## otherwise H-covered Si(001)-2×1, reaction SiCl4(g) → SiCl3* + Cl* (dissociative adsorption) at the two atoms of one dimer (bare Ge and bare Ge), 2.36 nm² cell
transition-state theory on HSE06-D3(BJ)//r2SCAN+rVV10 with a ωB97M-V cluster correction results
remark: r2SCAN+rVV10 missed its lab check on barriers
log₁₀ of the rate of crossing the barrier from the gas, per free site, in s⁻¹, at p = 1 Torr and T = 400 °C: 0.5
log₁₀ of the rate of crossing the barrier from the gas, per free site, in s⁻¹, at p = 1 Torr and T = 600 °C: 0.8
log₁₀ of the rate of crossing the barrier from the gas, per free site, in s⁻¹, at p = 1 Torr and T = 800 °C: 1.0
log₁₀ of the rate of crossing the barrier from the gas, per free site, in s⁻¹, at p = 1 Torr and T = 1000 °C: 1.2
log₁₀ of the first-order rate constant for reaction from the adsorbed state, in s⁻¹, at 400 °C: 7.4
log₁₀ of the first-order rate constant for reaction from the adsorbed state, in s⁻¹, at 600 °C: 8.4

## H-covered 4H-SiC(0001) with one adatom bound to each topmost Si, etch step (*C)3SiH + HCl(g) → (*C)3SiCl + H2(g) (HCl replacing H), 0.98 nm² cell
transition-state theory on HSE06-D3(BJ)//r2SCAN+rVV10 results
remark: r2SCAN+rVV10 missed its lab check on barriers; on the hexagonally stacked one of this polytype's two terraces
base-10 logarithm of the reaction rate in s⁻¹ per unoccupied site, starting from the gaseous reactant at 1 Torr and 25 °C: -23.5
base-10 logarithm of the reaction rate in s⁻¹ per unoccupied site, starting from the gaseous reactant at 1 Torr and 250 °C: -12.2
base-10 logarithm of the reaction rate in s⁻¹ per unoccupied site, starting from the gaseous reactant at 1 Torr and 600 °C: -6.0
base-10 logarithm of the first-order rate constant in s⁻¹ for reaction of the adsorbed reactant at 25 °C: -17.4
base-10 logarithm of the first-order rate constant in s⁻¹ for reaction of the adsorbed reactant at 250 °C: -5.2

## Si(100) 2×1 with both atoms of every dimer bearing one F, etch step F2(g) → F (on a further Si and a further Si) + F (on a further Si), with the surface's Si-Si parted (the first reaction of F2 near the Si-Ge back bond of (*Ge)SiF3; once the site has reacted with 2 F2; Ge in place of two of the site's Si neighbours), 1.18 nm² cell
transition-state theory on rev-vdW-DF2//r2SCAN+rVV10 results
remark: r2SCAN+rVV10 missed its lab check on barriers; another bond may react more easily; the saddle may be that of another motion
log10 of the rate per vacant site in s⁻¹ for barrier crossing from the gas phase, 1 Torr and 25 °C: 3.0
log10 of the rate per vacant site in s⁻¹ for barrier crossing from the gas phase, 1 Torr and 250 °C: 3.1
log10 of the rate per vacant site in s⁻¹ for barrier crossing from the gas phase, 1 Torr and 600 °C: 3.3
log10 of the first-order rate constant in s⁻¹ for reaction of the adsorbed reactant at 25 °C: 10.9

## α-cristobalite SiO2(101) with 4.9 single silanols per nm², reaction O-Si(nPr)Cl2* + H2O → O-SiCl2(OH)* + C3H8 (co-reactant's ligand exchange; following O-H* + Si(nPr)Cl3 → O-Si(nPr)Cl2* + HCl; the grafted Si is bonded to one O of the surface), 1.63 nm² cell
transition-state theory on HSE06-D3(BJ)//r2SCAN+rVV10 results
remark: r2SCAN+rVV10 missed its lab check on barriers; a higher saddle may lie on the way
log₁₀ of the rate of crossing the barrier from the gas, per free site, in s⁻¹, at p = 1 Torr and T = 100 °C: -19.8
log₁₀ of the rate of crossing the barrier from the gas, per free site, in s⁻¹, at p = 1 Torr and T = 200 °C: -15.3
log₁₀ of the rate of crossing the barrier from the gas, per free site, in s⁻¹, at p = 1 Torr and T = 300 °C: -12.5
log₁₀ of the rate of crossing the barrier from the gas, per free site, in s⁻¹, at p = 1 Torr and T = 400 °C: -10.4
log₁₀ of the first-order rate constant for reaction from the adsorbed state, in s⁻¹, at 100 °C: -18.2
log₁₀ of the first-order rate constant for reaction from the adsorbed state, in s⁻¹, at 200 °C: -12.0

## hydroxylated α-Al$_2$O$_3$(0001) with 15.3 bridging OH/nm², reaction O-HfCl3* + H2O → O-HfCl2(OH)* + HCl (co-reactant's ligand exchange; following O-H* + HfCl4 → O-HfCl3* + HCl; the grafted Hf is bonded to one O and two OH of the surface), 1.37 nm² cell
transition-state theory on ωB97M-V//r2SCAN+rVV10 results
remark: r2SCAN+rVV10 missed its lab check on barriers; the products lie above the transition state
log₁₀ of the rate of crossing the barrier from the gas, per free site, in s⁻¹, at p = 1 Torr and T = 100 °C: 4.0
log₁₀ of the rate of crossing the barrier from the gas, per free site, in s⁻¹, at p = 1 Torr and T = 200 °C: 3.8
log₁₀ of the rate of crossing the barrier from the gas, per free site, in s⁻¹, at p = 1 Torr and T = 300 °C: 3.7
log₁₀ of the rate of crossing the barrier from the gas, per free site, in s⁻¹, at p = 1 Torr and T = 400 °C: 3.7
log₁₀ of the first-order rate constant for reaction from the adsorbed state, in s⁻¹, at 100 °C: 5.3
log₁₀ of the first-order rate constant for reaction from the adsorbed state, in s⁻¹, at 200 °C: 7.0

## clean TiO$_2$-terminated (001) surface of tetragonal SrTiO$_3$, etch step NF3(g) → F (on 1 Ti) + NF2 (on 1 Ti), where the NF2 is held only through its F, with no bond from its N to the surface (NF3 breaking its N-F bond), 1.21 nm² cell
transition-state theory on rev-vdW-DF2//r2SCAN+rVV10 results
remark: not checked against measurements; its electronic state is in doubt
log10 of the rate per vacant site in s⁻¹ for barrier crossing from the gas phase, 1 Torr and 25 °C: 3.6
log10 of the rate per vacant site in s⁻¹ for barrier crossing from the gas phase, 1 Torr and 250 °C: 3.2
log10 of the rate per vacant site in s⁻¹ for barrier crossing from the gas phase, 1 Torr and 600 °C: 3.2
log10 of the first-order rate constant in s⁻¹ for reaction of the adsorbed reactant at 25 °C: 9.9
log10 of the first-order rate constant in s⁻¹ for reaction of the adsorbed reactant at 250 °C: 11.4
log10 of the first-order rate constant in s⁻¹ for reaction of the adsorbed reactant at 600 °C: 12.3

## H-covered Ge(110), reaction SiH4(g) + H* → SiH3* + H2(g) (exchange with a surface group; the molecule's Si atom gives one of its own H atoms to the leaving group, and takes the surface's) at a surface Ge atom, 1.36 nm² cell
transition-state theory on r2SCAN+rVV10 results
remark: not checked against measurements; a lower path may exist
log₁₀ of the rate of crossing the barrier from the gas, per free site, in s⁻¹, at p = 1 Torr and T = 300 °C: -13.7
log₁₀ of the rate of crossing the barrier from the gas, per free site, in s⁻¹, at p = 1 Torr and T = 400 °C: -10.8
log₁₀ of the rate of crossing the barrier from the gas, per free site, in s⁻¹, at p = 1 Torr and T = 500 °C: -8.6

## β-Si$_3$N$_4$(0001) bearing 6.0 NH$_2$ groups and 6.0 NH groups per nm², reaction N-TaCl4* + NH3 → N-TaCl3(NH2)* + HCl (co-reactant's ligand exchange; following N-H* + TaCl5 → N-TaCl4* + HCl; the grafted Ta is bonded to one N of the surface; one surface proton has also moved), 1.50 nm² cell
transition-state theory on rev-vdW-DF2//r2SCAN+rVV10 results
remark: r2SCAN+rVV10 missed its lab check on barriers; the products lie above the transition state; the saddle may be that of another motion
log₁₀ of the rate of crossing the barrier from the gas, per free site, in s⁻¹, at p = 1 Torr and T = 100 °C: -3.0
log₁₀ of the rate of crossing the barrier from the gas, per free site, in s⁻¹, at p = 1 Torr and T = 200 °C: -2.0
log₁₀ of the rate of crossing the barrier from the gas, per free site, in s⁻¹, at p = 1 Torr and T = 300 °C: -1.4
log₁₀ of the rate of crossing the barrier from the gas, per free site, in s⁻¹, at p = 1 Torr and T = 400 °C: -0.9
log₁₀ of the first-order rate constant for reaction from the adsorbed state, in s⁻¹, at 100 °C: -2.4
log₁₀ of the first-order rate constant for reaction from the adsorbed state, in s⁻¹, at 200 °C: 0.5